Simulation summary

At the PBEsol level, Ru substituting for Mn in L10 PtMn (1/16 substitution) shows a spin polarization near the Fermi level of 0.45 %, a net spin magnetization integrated over the cell of 2.292 μ_B and a maximum atom-resolved spin moment of 3.536 μ_B.
According to PBEsol, Ag3CuCo2Sn2 in R-3m (remark: doubtful) has a spin polarization near the Fermi level of -19.91 % and a maximum atom-resolved spin moment of 0.326 μ_B.
At the PBEsol level, MnCoZn2 in P4mm shows a spin polarization near the Fermi level of -12.61 %.
At the r2SCAN level, a neutral Cr vacancy in CrMn5Fe2 in I4/mmm (32-atom cell) (remark: doubtful) shows a spin polarization near the Fermi level of -36.02 %, a net spin magnetization integrated over the cell of 79.43 μ_B and a maximum atom-resolved spin moment of 3.628 μ_B.
According to r2SCAN, the (100) Mn2ZrGe2 surface in I4/mmm (5.6 Å thick layer) has a spin polarization near the Fermi level of -16.32 % and a maximum atom-resolved spin moment of 3.986 μ_B.
According to PBEsol, a neutral As vacancy in Yb4Rh7As6 in Im-3m (34-atom cell) (remark: doubtful) has a spin polarization near the Fermi level of -24.36 %.
According to HSE06, a neutral Ag vacancy (site 2 of 2) in Ag2MnAlS4 in I-4 (simulation box of 32 atoms) has a spin polarization near the Fermi level of 98.13 %, a net spin magnetization integrated over the cell of 15 μ_B and a maximum atom-resolved spin moment of 4.168 μ_B.
At the r²SCAN+D3(BJ)-ATM level, S substituting for O (next to 2 Sc, 1 V and 1 Zn) in ScZnVO4 in Imma (1/16 substitution) shows a spin polarization near the Fermi level of 99.96 %, a net spin magnetization integrated over the cell of 8 μ_B and a maximum atom-resolved spin moment of 1.663 μ_B.
At the r²SCAN+rVV10 level, Br substituting for S (site 3 of 3) in La3TiAlS7 in P63 (1 in 14) (remark: doubtful) shows a spin polarization near the Fermi level of 37.42 %.
At the mBEEF level, a neutral Cr-on-Al antisite (14-fold site) in LuCr4Al8 in I4/mmm (simulation box of 26 atoms) (remark: doubtful: the cells may be in different spin or electronic states, so their differences needn't come from the stated change) shows a spin polarization near the Fermi level of 2.00 % and a net spin magnetization integrated over the cell of 1.288 μ_B.
According to PBEsol, Cr substituting for Ta (site 1 of 2) in 6R-TaSe2 in R3m (1/8 substitution) has a spin polarization near the Fermi level of -1.63 %, a net spin magnetization integrated over the cell of 2.629 μ_B and a maximum atom-resolved spin moment of 3.068 μ_B.
According to r2SCAN, As substituting for Se (next to 1 Mn, 1 Nb and 2 V) in NbVMnSe4 in P1 (1/16 substitution) has a spin polarization near the Fermi level of 16.48 %, a net spin magnetization integrated over the cell of 0.992 μ_B and a maximum atom-resolved spin moment of 4.351 μ_B.
At the optB86b-vdW level, a two-dimensional (2D) nanosheet of Mn2Ga2Se5 in P-3m1 (2-layer) (remark: not the ground state; doubtful) shows a spin polarization near the Fermi level of 4.27 %.
At the HSE06 level, I substituting for Te (site 1 of 3) in Ta2Mo2Se5Te3 in P3m1 (1/9 substitution) (remark: doubtful) shows a spin polarization near the Fermi level of -5.01 % and a net spin magnetization integrated over the cell of 2.639 μ_B.
According to PBEsol, C substituting for B (3-fold site) in TaMn2B4 in Immm (1/20 substitution) (remark: doubtful: the average over energy may be far from the value at the Fermi level itself, and can even change the other way) has a spin polarization near the Fermi level of -10.49 %.
According to HSE06, the (110) Heusler GdAu2In surface (4.9 Å thick layer) (remark: doubtful) has a spin polarization near the Fermi level of 1.14 %.
According to HSE03, Nb substituting for In in D019 Ni3In (1/6 substitution) (remark: doubtful: the average over energy may be far from the value at the Fermi level itself, and can even change the other way) has a spin polarization near the Fermi level of -16.85 %.
At the HSE06 level, the (010) Pd3NiZn2 surface in Cmmm (19.0 Å thick layer) (remark: doubtful) shows a spin polarization near the Fermi level of 0.16 %.
According to PBEsol, the (101) Hf5Fe4Pd surface in P4/mmm (9.1 Å thick layer) (remark: doubtful) has a spin polarization near the Fermi level of -16.45 %.
According to r2SCAN, Cr substituting for Mg in spinel Mg2VO4 (1/16 substitution) has a spin polarization near the Fermi level of 100 %, a net spin magnetization integrated over the cell of 12 μ_B and a maximum atom-resolved spin moment of 2.673 μ_B.
At the HISS level, the (100) surface of CoIn2 in Fddd (3.9 Å film) (remark: doubtful) shows a spin polarization near the Fermi level of 16.93 %.
At the PBEsol level, Er substituting for Sn in Ti2Sn in P63/mmc (25% Er-doped) shows a spin polarization near the Fermi level of -21.38 %, a net spin magnetization integrated over the cell of 2.298 μ_B and a maximum atom-resolved spin moment of 2.498 μ_B.
At the rVV10 level, CoSeBr in Pmmn (remark: doubtful) shows a spin polarization near the Fermi level of 3.56 %.
According to r²SCAN+rVV10, the (0001) surface of PtNi2Cu3 in R-3m (12.5 Å film) (remark: doubtful) has a spin polarization near the Fermi level of -56.95 %.
According to HSE06, a neutral Ir vacancy (next to 9 Ir and 3 Pt) in Ir2CoPt in R3m (simulation box of 36 atoms) (remark: doubtful: the cells may be in different spin or electronic states, so their differences needn't come from the stated change) has a spin polarization near the Fermi level of 4.88 %, a net spin magnetization integrated over the cell of 22.87 μ_B and a maximum atom-resolved spin moment of 2.381 μ_B.
At the PBEsol level, a thin (110)-oriented layer of LiCaCoH6 (approximately 9 Å thick, with Cl on the outermost H sites) (remark: doubtful) shows a spin polarization near the Fermi level of 9.61 % and a maximum atom-resolved spin moment of 0.480 μ_B.
At the r²SCAN+rVV10 level, BaMn2PAs in I4mm shows a spin polarization near the Fermi level of 6.40 % and a maximum atom-resolved spin moment of 2.921 μ_B.
At the r²SCAN+rVV10 level, TiCr3Te8 in R-3m (remark: doubtful: differences from other cells or methods may come from unequal k-meshes, smearings or other settings) shows a spin polarization near the Fermi level of 31.46 %.
At the PBEsol level, Fe substituting for Ti in L12 TiPd3 in Pm-3m (1 in 8) shows a spin polarization near the Fermi level of -27.24 %, a net spin magnetization integrated over the cell of 4.583 μ_B and a maximum atom-resolved spin moment of 3.436 μ_B.
According to LDA, the (001) surface of Ir6CoGa5 in Immm (6.4 Å film) has a spin polarization near the Fermi level of -30.21 %.
According to HSEsol, the (110) MnAuAg surface in I4mm (11.8 Å thick layer) has a spin polarization near the Fermi level of -20.39 % and a maximum atom-resolved spin moment of 4.595 μ_B.
According to MS-B86bl, Ti substituting for Sc (14-fold site) in Mg4Sc3Ag in P4/mmm (1/12 substitution) has a spin polarization near the Fermi level of 6.27 %, a net spin magnetization integrated over the cell of 1.105 μ_B and a maximum atom-resolved spin moment of 1.364 μ_B.